Computed values

MgIn2Se4 (magnesium indium selenide) in P-42m
functional: PET-OMat-S (machine-learned potential)
C44: 19.08 GPa
Hill-averaged Poisson ratio: 0.283
longitudinal wave speed cL in a polycrystal: 3.243 km s⁻¹
polycrystalline transverse sound velocity: 1.782 km s⁻¹
elastic Debye temperature θD: 191.2 K